| Crystal | Space group | System | Theory | Result |
|---|---|---|---|---|
| Ti2N | #136 | B_i center, a further low-energy position, kick-out configuration with B in place of N and host N off its regular sites, B neighboring 6 Ti and lying 0.04 Å off the closest ideal N site | r²SCAN | q_Bader(B) -2.23 e; B Bader volume 15.8 Å^3 |
| Ta | #136 | B hopping between interstitial positions, at the top of the highest barrier on the 3D diffusion pathway, 5 Ta neighboring B | r²SCAN | q_Bader(B) -1.46 e; B Bader volume 11.8 Å^3 |
| 4H-SiC | #186 | (B_C + B_Si) complex, 4H polytype, charge 0, on the C site with 4 Si at 1.89 Å and the Si site with 4 C at 1.89 to 1.90 Å, atom: B with 3 C at 1.64 to 1.65 Å, part of the defect | r²SCAN | ground-state Bader charge of B 1.75 e |